DFT-LDA predicts that AlCuO4Sn in Imma, No. 74 has a density of states within about 0.4 eV of the Fermi level of 0.297 states/eV per atom and a largest spin moment on one atom of 0.000 μB. GGA-PBE predicts that neutral interstitial H in tungsten hemiboride in I4/mcm, No. 140 ((001)-oriented, in-plane biaxial strain of -2%, supercell size 24 atoms) has a density of states within about 0.4 eV of the Fermi level of 0.524 states/eV per atom. rev-vdW-DF2 predicts that a neutral C vacancy (site 3 of 3) in Al8C3Si3 in P1 (28-atom cell) has a density of states within about 0.4 eV of the Fermi level of 0.263 states/eV per atom. GGA-PBEsol predicts that a neutral Si vacancy (next to 6 Hf and 2 Si) in C49 HfSi2 in Cmcm (30-atom cell) has a density of states within about 0.4 eV of the Fermi level of 0.239 states/eV per atom. GGA-PBE gives Ge substituting for Si (site 5 of 6) in HfTiSi2 in Cm (6.25% Ge) a density of states within about 0.4 eV of the Fermi level of 0.349 states/eV per atom. GGA-PBEsol predicts that a neutral Al-on-Zr antisite in Al4Zr2C5 in R-3m (44-atom cell) has a density of states within about 0.4 eV of the Fermi level of 0.158 states/eV per atom. rev-vdW-DF2 predicts that a Ga-for-Cu substitution in CuO2Sn in P4mm, No. 99 (dopant: Ga, 25%) has a density of states within about 0.4 eV of the Fermi level of 0.182 states/eV per atom. rev-vdW-DF2 predicts that trivanadium tetrasulfide in P63/m, No. 176 has a density of states within about 0.4 eV of the Fermi level of 0.593 states/eV per atom.